Calculated properties

When SiH2I adsorbed on Si-terminated tetragonal WSi2(112) precovered with 6.4 Br per nm² (1.24 nm² cell) is calculated with rev-vdW-DF2 (remark: this method missed its lab check on clean surfaces; the surface itself rearranges; the layer rearranges into a higher form than its reference, and a lower one may exist; an adsorbed state may be short-lived; the layer has a lower arrangement that the search missed), the ΔE$_{ads}$ relative to the clean surface (positive = weaker adsorption) is 1.24 eV.